{"compound": "LiRhGe2O6", "space_group": "C2/c", "method": "r²SCAN", "heat of formation [eV/atom]": -1.65}
{"compound": "GdTh2O5F", "space_group": "P-3m1", "method": "r²SCAN", "heat of formation [eV/atom]": -4.16}
{"compound": "NaVWO6", "space_group": "P3", "method": "PBEsol", "heat of formation [eV/atom]": -2.25}
{"compound": "Li3BaCd", "space_group": "Cm", "method": "r²SCAN", "heat of formation [eV/atom]": -0.11}
{"compound": "NaNi2AlO6", "space_group": "P2/m", "method": "r2SCAN+rVV10", "heat of formation [eV/atom]": -1.76}
{"compound": "CsCoO2", "space_group": "I41/amd", "method": "r2SCAN+U", "heat of formation [eV/atom]": -1.36}
{"compound": "CsScSb2", "space_group": "P-6m2", "method": "r²SCAN", "heat of formation [eV/atom]": -0.73}
{"compound": "SrHf(BO3)2", "space_group": "P-31c", "method": "r²SCAN", "heat of formation [eV/atom]": -3.20}